DFT results

Experimentally, SiO2 (amorphous, fused silica) has a mean surface energy of 0.3 J/m² (approximate, solid-vapour). DFT-r2SCAN gives monoclinic SiO2 (130) in C2/m, #12 (O-terminated, with Si beneath) an E_surf of 0.85 J/m².
r2SCAN+rVV10 predicts that monoclinic AlGa2AsSe3 (010) in Cm, #8 (AlGa2AsSe3-terminated, with AlGa2AsSe3 beneath, from the bulk band edges) has a CBM depth below vacuum of 4.46 eV.
DFT-r2SCAN gives rock-salt DySe (110) (terminated by half a layer of DySe, with DySe beneath) a directionally averaged tensile surface stress of 1.0 N/m.
r2SCAN with HSE06 band edges predicts that Si vacancy in BaSi6ON8 in Imm2 (site 4d at 0 0.34 0.46, in the growth that favours it most) has a defect formation energy E^f for a mid-gap Fermi level of 6.80 eV.